Computed values

Mg substituting for Ga or In at the TiN(001)/In0.5Ga0.5As(001) interface (areal density 1.44 × 10¹⁴ cm⁻²) was studied in HSE06 (remark: an idealized interface; the same calculation in r2SCAN failed its lab check on Si and Ge), where its site energy when replacing gallium in the interior of In0.5Ga0.5As, with the main interface site taken as zero equals 0.59 eV, its energy on the Ga site in the fourth atomic layer of In0.5Ga0.5As relative to the main interface site equals 0.00 eV and its energy for Ga-site substitution in the second In0.5Ga0.5As atomic layer with respect to the main interfacial site equals 0.07 eV.
Within HSE06, Ge-for-Si substitution at the TiSi2(311)/Si(111) interface, TiSi2 in the C54 phase (areal density 1.3 × 10¹⁴ cm⁻²) (remark: the contact is strongly strained; an idealized interface; the same calculation in r2SCAN failed its lab check) is found to have a total energy with the impurity replacing Si in the interior of Si minus that with it at the main interface site of 0.07 eV, an E_rel (substitutional, Si atomic layer 3, main interface site = 0) of 0.05 eV, an energy at the substitutional site in the second Si atomic layer relative to the main interface site of 0.00 eV and a ΔE(X_Si, bulk C54-TiSi2), referenced to the main interface site of 0.24 eV.
As- or P-site Te at the In0.5Ga0.5P-on-GaAs(001) interface (areal density 1.56 × 10¹⁴ cm⁻²) was studied in r2SCAN, where its site energy when replacing arsenic in the interior of GaAs, with the main interface site taken as zero equals 0.02 eV, its energy for As-site substitution in the seventh GaAs atomic plane with respect to the main interfacial site equals 0.02 eV, its ΔE vs. main interface site (As site, 3rd atomic layer of GaAs) equals 0.01 eV, its energy on the As site in the first atomic layer of GaAs relative to the main interface site equals 0.00 eV, its energy for P-site substitution in the second In0.5Ga0.5P atomic layer with respect to the main interfacial site equals 0.00 eV and its site energy when replacing phosphorus in the interior of In0.5Ga0.5P, with the main interface site taken as zero equals -0.01 eV.
Within HSE06, Bi substituting for Ge or Si at the CoSi2(001)/Si0.5Ge0.5(001) interface (areal density 1.62 × 10¹⁴ cm⁻²) (remark: the contact is strongly strained; a lone dopant may differ; an idealized interface; the same calculation in r2SCAN failed its lab check) is found to have a site energy when replacing germanium in the interior of Si0.5Ge0.5, with the main interface site taken as zero of 0.80 eV, a ΔE vs. main interface site (Si site, 3rd atomic layer of Si0.5Ge0.5) of 0.42 eV, an energy on the Ge site in the first atomic layer of Si0.5Ge0.5 relative to the main interface site of 0.11 eV, an energy on the Si site in the first atomic layer of CoSi2 relative to the main interface site of 0.00 eV and a site energy when replacing silicon in the interior of CoSi2, with the main interface site taken as zero of 1.58 eV.
Be in place of Ga or In at the interface of In0.5Ga0.5P on GaAs(001) (1.56×10¹⁴ per cm²) was studied in r2SCAN, where its site energy when replacing gallium in the interior of GaAs, with the main interface site taken as zero equals 0.02 eV, its energy on the Ga site in the eighth atomic layer of GaAs relative to the main interface site equals 0.02 eV, its energy on the Ga site in the fourth atomic layer of GaAs relative to the main interface site equals 0.01 eV, its energy for Ga-site substitution in the second GaAs atomic layer with respect to the main interfacial site equals 0.00 eV, its energy on the Ga site in the first atomic layer of In0.5Ga0.5P relative to the main interface site equals 0.02 eV and its site energy when replacing indium in the interior of In0.5Ga0.5P, with the main interface site taken as zero equals 0.26 eV.
Within r2SCAN, substitutional S on the Ge site at the NiGe(010)/Ge(001) interface (areal density 1.55 × 10¹⁴ cm⁻²) (remark: an idealized interface; this method failed its lab check) is found to have a total energy with the impurity replacing Ge in the interior of Ge minus that with it at the main interface site of 1.86 eV, an energy change on moving the dopant from the main interface site to the Ge lattice site in the seventh atomic layer on the Ge side of 1.75 eV, an E_rel (substitutional, Ge atomic layer 3, main interface site = 0) of 1.14 eV, an energy at the substitutional site in the second Ge atomic layer relative to the main interface site of 0.50 eV, an energy with respect to the main interfacial site when replacing Ge in the first atomic layer of germanium of 0.53 eV and an energy on the Ge site in the first atomic layer of NiGe relative to the main interface site of 0.00 eV.
Within HSE06, As on the shared Ge/Si sublattice at the interface of NiSi0.5Ge0.5(010) with Si0.5Ge0.5(001) (areal density 1.62 × 10¹⁴ cm⁻²) (remark: a nearly equal site gives another shift; an idealized interface; the same calculation in r2SCAN failed its lab check) is found to have a site energy when replacing germanium in the interior of Si0.5Ge0.5, with the main interface site taken as zero of 0.73 eV, a ΔE vs. main interface site (Si site, 3rd atomic layer of Si0.5Ge0.5) of 0.14 eV, an energy for Si-site substitution in the second Si0.5Ge0.5 atomic layer with respect to the main interfacial site of 0.01 eV, an energy on the Ge site in the first atomic layer of Si0.5Ge0.5 relative to the main interface site of 0.00 eV and a site energy when replacing germanium in the interior of NiSi0.5Ge0.5, with the main interface site taken as zero of 0.28 eV.
Within r2SCAN, a substitutional Al impurity (Ge or Si site) at the Si0.75Ge0.25-on-Si(001) interface (areal density 1.69 × 10¹⁴ cm⁻²) (remark: the alloy is an ordered stand-in) is found to have a total energy with the impurity replacing Si in the interior of Si minus that with it at the main interface site of 0.18 eV, an energy change on moving the solute from the main interface site to a substitutional site in the 6th Si atomic layer of 0.18 eV, an E_rel (substitutional, Si atomic layer 3, main interface site = 0) of 0.15 eV, an energy at the substitutional site in the second Si atomic layer relative to the main interface site of 0.13 eV, an energy with respect to the main interfacial site when replacing Si in the first atomic layer of silicon of 0.14 eV and an energy on the Si site in the first atomic layer of Si0.75Ge0.25 relative to the main interface site of 0.04 eV.
Sn_Si at the C49-TiSi2(010)/Si(001) interface (areal density 1.69 × 10¹⁴ cm⁻²) was studied in r2SCAN (remark: the contact is strongly strained; an idealized interface; this method failed its lab check), where its total energy with the impurity replacing Si in the interior of Si minus that with it at the main interface site equals 0.35 eV, its energy change on moving the solute from the main interface site to a substitutional site in the 6th Si atomic layer equals 0.34 eV, its E_rel (substitutional, Si atomic layer 3, main interface site = 0) equals 0.14 eV, its energy at the substitutional site in the second Si atomic layer relative to the main interface site equals 0.14 eV, its energy with respect to the main interfacial site when replacing Si in the first atomic layer of silicon equals 0.00 eV and its relative energy of the impurity substituting for Si in the first C49-TiSi2 atomic layer, referenced to the main interface site equals 0.07 eV.
Ge substituting for Ga or In at the TiN(001)/In0.5Ga0.5As(001) interface (areal density 1.44 × 10¹⁴ cm⁻²) was studied in r2SCAN (remark: an idealized interface; this method failed its lab check on Si and Ge), where its site energy when replacing indium in the interior of In0.5Ga0.5As, with the main interface site taken as zero equals 0.41 eV, its site energy when replacing gallium in the interior of In0.5Ga0.5As, with the main interface site taken as zero equals 0.41 eV, its relative energy (Ga-site substitution in the 6th In0.5Ga0.5As atomic layer vs. main interfacial site) equals 0.33 eV, its energy on the In site in the fourth atomic layer of In0.5Ga0.5As relative to the main interface site equals 0.12 eV, its energy on the Ga site in the fourth atomic layer of In0.5Ga0.5As relative to the main interface site equals 0.25 eV and its energy for Ga-site substitution in the second In0.5Ga0.5As atomic layer with respect to the main interfacial site equals 0.00 eV.
interstitial Cu at the interface between SiO2 and Si(110), modelled as graded (areal density 1.59 × 10¹⁴ cm⁻²) was studied in HSE06 (remark: another sort of site lies lower; a nearly equal site gives another shift; energies inside the oxide are probably several eV too high; an idealized interface; this method failed its lab check), where its ΔE (main interface site → interstitial site in Si interior) equals 0.02 eV, its relative energy of the interface interstitial (main interface site as zero) equals 0.00 eV and its relative defect energy of X_O in the interface, referred to the main interface site equals -0.31 eV.
Within HSE06, an interstitial F atom at the GaAs-on-Ge(110) interface (areal density 1.46 × 10¹⁴ cm⁻²) is found to have a ΔE (main interface site → interstitial site in Ge interior) of 0.27 eV, a relative energy of the interface interstitial (main interface site as zero) of 0.00 eV and an energy of an interstitial in bulk GaAs relative to the main interface site of 0.15 eV.